First-principles data

indium gallium zinc oxide InGaZnO4 (space group R3m, rhombohedral), Cd-on-Zn substitution, 1 of 7 replaced by DFT (PBE) -> substitutional energy 1.0 eV
PbZnS2 (space group P63mc), Ga substituting for Pb, 1 in 8 by rev-vdW-DF2 -> substitutional energy 0.2 eV
ordered CdSe0.2Te0.8 (space group Cm, monoclinic), Sb-on-Te substitution (site 3 of 4), 1 of 12 replaced by MACE-MPA-0 (machine-learned potential) -> substitutional energy 1.1 eV
hafnium titanium nitride HfTi2N3 (space group P-3m1, trigonal), Se-on-N substitution (next to 3 Hf and 3 Ti), 1 of 12 replaced by LAK (remark: doubtful: it includes the strain energy of another functional's geometry) -> substitutional energy 5.5 eV
intermetallic W2CuAl5 (space group P4/mmm, tetragonal), In-on-Al substitution (next to 6 Al, 2 Cu and 4 W), 1 of 20 replaced by DFT (PBE) (remark: doubtful: it includes the strain energy of another functional's geometry) -> substitutional energy 1.5 eV
ordered MoS1.5Se0.5 (space group R3m, rhombohedral), vanadium-on-Mo substitution (next to 6 S), 1 of 8 replaced by MACE-MPA-0 (machine-learned potential) (remark: doubtful: it includes the strain energy of another functional's geometry) -> substitutional energy 0.4 eV
ordered GaP0.5As0.5 (space group C2, monoclinic), Ge-on-P substitution (site 3 of 3), 1 of 9 replaced by SevenNet-0 (machine-learned potential) -> substitutional energy 1.0 eV
In3PAs2 (space group Pmm2, orthorhombic), S-on-P substitution, 1 of 4 replaced by SevenNet-0+D3(BJ) (machine-learned potential) -> substitutional energy -0.6 eV
titanium niobium indium carbide TiNbInC (space group P-6m2, hexagonal), Ag-on-In substitution (next to 6 In and 6 Nb), 1 of 8 replaced by SevenNet-0 (machine-learned potential) -> substitutional energy 0.3 eV
crednerite MnCuO2, Cd-on-Mn substitution, 1 of 9 replaced by DFT (PBEsol) (remark: not the ground state) -> substitutional energy 1.2 eV
ordered Ga0.8Al0.2Sb (space group Cm, monoclinic), Se-on-Sb substitution (site 3 of 5), 1 of 15 replaced by DFT (PBE) (remark: doubtful: it includes the strain energy of another functional's geometry) -> substitutional energy -0.2 eV
yttrium scandium nitride Y2Sc3N5 (space group Immm, orthorhombic), Si-on-N substitution (next to 4 Sc and 2 Y), 1 of 15 replaced by DFT (LDA) (remark: doubtful: it includes the strain energy of another functional's geometry) -> substitutional energy 6.8 eV